At the harmonic transition-state theory on rev-vdW-DF2 level, the surface reaction MoO(OH)Cl2* + H* ⟶ MoOCl2* + H2O* on the Mo(110) slab (remark: this method missed its lab check on barriers; the saddle is only one stage's, and another may be higher; DFT didn't follow the whole path; further bonds break past the saddle) shows a log10 of the forward rate constant in s⁻¹ (200 °C, per site at unit coverages) of -3.4, a log10 of the forward rate constant in s⁻¹ (300 °C, per site at unit coverages) of -0.4, a log10 of the forward rate constant in s⁻¹ (400 °C, per site at unit coverages) of 1.7 and a log10 of the backward rate constant in s⁻¹ (300 °C, per site at unit coverages) of 9.2. At the DD-r2SCAN level, Li on Zn's site next to a vacancy of O in wurtzite ZnO [P63mc] (in its lowest form at each charge) (remark: not checked against measurements) shows a lowest principal value of the elastic dipole (positive if it expands the crystal) (charge -1, Fermi level at the valence band top) of -11.3 eV, a middle principal value of the elastic dipole (positive if it expands the crystal) (charge -1, Fermi level at the valence band top) of -11.0 eV and a highest principal value of the elastic dipole (positive if it expands the crystal) (charge -1, Fermi level at the valence band top) of -7.0 eV. At the HSE06 level, a +2 charged peroxide defect (self-trapped holes) in amorphous indium gallium zinc oxide (In:Ga:Zn = 1:1:4) (on atoms within a few Å of an O site at the top of the valence band, originally bonded to Zn at 1.90 Å, Zn at 2.00 Å, Zn at 2.04 Å, Zn at 2.05 Å) (remark: a learned potential made the glass; not checked against measurements, and a related check on crystals missed; one site in one model; includes a lasting rearrangement of the glass) shows a transition level below conduction band (+2/0) of 1.61 eV and a transition level above valence band (+2/0) of 0.77 eV. According to RPBE//rev-vdW-DF2, the dissociation of adsorbed PH into adsorbed H and P on Ni/Si-terminated NiSi(111) (remark: not checked against measurements) has a reaction energy (each species adsorbed separately) of -0.84 eV. At the LAK level, TlPd5Se [P4/mmm] (r2SCAN structure) shows a ballistic conductance per area (across the (001) plane) of 0.317 ×10¹⁵ S/m², a ballistic conductance per area (across the (100) plane) of 0.324 ×10¹⁵ S/m², a ballistic conductance per area (across the (110) plane) of 0.369 ×10¹⁵ S/m², a ballistic conductance per area (across the (101) plane) of 0.350 ×10¹⁵ S/m² and a ballistic conductance per area (across the (111) plane) of 0.374 ×10¹⁵ S/m². At the r2SCAN level, a Ga atom (bonded to 4 O; 2.95 Å from the defect) at interstitial H (charge +1; as a hydroxyl; nearest metals Ga at 2.5 Å, In at 2.7 Å, Zn at 2.7 Å, In at 2.9 Å and Ga at 2.9 Å) in amorphous 1:2:1 indium-gallium-zinc oxide (remark: such values missed their lab check; a learned potential made the glass) shows a quadrupole coupling C_Q of ⁷¹Ga of 13.6 MHz and a field-gradient asymmetry η of 0.26. At the rev-vdW-DF2 with spin-orbit coupling level, a 5-layer stack of BN in Ab Ca Ab Bc Cb stacking (sites lettered from the bottom, anions in capitals) (remark: not checked against measurements) shows a valence band maximum relative to the vacuum above (at 0.98 of the way from Γ to K) of -5.805 eV, a share of the valence band maximum on layer 1 from the bottom of 5 %, a share of the valence band maximum on layer 2 from the bottom of 93 %, a share of the valence band maximum on layer 3 from the bottom of 2 %, a share of the valence band maximum on layer 4 from the bottom of 0.00 % and a share of the valence band maximum on layer 5 from the bottom of 0.00 %. According to RPBE//rev-vdW-DF2, scission of Ti(CH3)Cl3* into Ti(CH2)Cl3* and H* on γ-TiAl(110) terminated by Al has an activation barrier from the adsorbed reactant of 1.46 eV and an energy of the transition state relative to the gas-phase reactant of 0.33 eV. At the HSE06 ΔSCF on r2SCAN geometries level, an O atom (neighbours Zn at 1.97 Å (which has 4 O), Zn at 2.00 Å (4 O), Zn at 2.01 Å (4 O), Zn at 2.03 Å (4 O)) in amorphous In-Ga-Zn oxide (In:Ga:Zn = 1:1:2) (defect-free, quenched sample 3) (remark: not checked against measurements; a learned potential made the glass) shows a core-level O 1s binding-energy shift (relative to its element's mean in the defect-free film) of -0.30 eV. At the HSE06 level, interstitial Mo in diamond cubic Si (in its lowest form at each charge) shows a lowest principal value of the elastic dipole (positive if it expands the crystal) (charge +1, Fermi level at the valence band top) of 3.0 eV, a middle principal value of the elastic dipole (positive if it expands the crystal) (charge +1, Fermi level at the valence band top) of 3.0 eV and a highest principal value of the elastic dipole (positive if it expands the crystal) (charge +1, Fermi level at the valence band top) of 3.3 eV. At the transition-state theory on rev-vdW-DF2//r2SCAN+rVV10 (no better than guessing on published processes) level, the initial uptake of MoCl5 after the inhibitor 1-hexene (100 Pa; a full layer wherever it stays) on bare W(110) versus amorphous Si3N4 with surface densities of 4.3 nm⁻² NH2 and 4.3 nm⁻² NH (precursor at 10 Pa) (remark: this method missed its lab check on sticking probabilities; first steps on ideal surfaces, not a film's selectivity; one patch of a glass that a learned potential made; the slab has a lower form; this approach missed its lab check on selectivity; uptake on Si3N4 may be too high; uptake on W(110) is rough) shows a log10 of the uptake rate on W(110) over that on Si3N4 (250 °C) of 0.0 and a log10 of the uptake rate on W(110) over that on Si3N4 (400 °C) of 0.5. According to PBE0-D3(BJ), the gas-phase reaction W(NtBu)2(NMe2)2 + HF → W(NtBu)2F(NMe2) + HNMe2 (remark: not checked against measurements) has a reaction enthalpy at 298 K of -49.5 kJ/mol and a reaction entropy at 298 K and 1 bar of 25 J/(mol K). According to HSE06, the P-C pair (P_{Si}–C_{Si}) in quartz (SiO2) [P3221] (in its lowest form at each charge) (remark: not checked against measurements) has a change in formation energy at a hydrostatic volume change of -1.5% (charge +1, Fermi level at the valence band top) of -85 meV, a change in formation energy at a hydrostatic volume change of +1.5% (charge +1, Fermi level at the valence band top) of 89 meV, a change in formation energy at -2% biaxial strain in the (001) plane (charge +1, Fermi level at the valence band top) of -229 meV, a change in formation energy at +2% biaxial strain in the (001) plane (charge +1, Fermi level at the valence band top) of 232 meV, a change in formation energy at -1% strain under uniaxial stress along [100] in the most favourable orientation (charge +1, Fermi level at the valence band top) of -82 meV and a change in formation energy at +1% strain under uniaxial stress along [100] in the most favourable orientation (charge +1, Fermi level at the valence band top) of 36 meV. According to r2SCAN, glide on (10-10) with slip vector 1/3[-12-10] in CdS [P63mc] (between atomic planes 2.35 Å apart, under 2% tensile biaxial strain in the plane) has a slip vector length of 4.247 Å. According to LAK with a full core hole on r2SCAN geometries, an O atom (of a hydroxyl; neighbours Zn at 2.03 Å (which has 4 O), Zn at 2.11 Å (5 O), In at 2.28 Å (5 O); H at 1.002 Å; 1.0 Å from the defect) at interstitial H (charge +1; as a hydroxyl; nearest metals Zn at 2.4 Å, Zn at 2.5 Å, Zn at 2.7 Å, Ga at 2.9 Å and In at 2.9 Å) in amorphous In-Ga-Zn oxide (In:Ga:Zn = 1:3:6) (remark: such values missed their lab check; a learned potential made the glass) has a shift of the onset of the O K-edge absorption (relative to the same atom without the defect) of 2.23 eV and a shift of the centroid of the O K-edge absorption (relative to the same atom without the defect) of 1.02 eV. According to r2SCAN+rVV10, Ag_5 on single-layer WSe2 (lowest heaped or upright form) (remark: the program warned about an electronic state) has a shortest Ag-Ag distance within the cluster of 2.66 Å, a shortest distance to a surface Se atom of 2.72 Å, a net Bader charge on the cluster of 0.26 e, a net Hirshfeld spin moment on the cluster of 0.5 μB and an adhesion energy against the free cluster frozen in this shape (positive if bound) of 1.92 eV.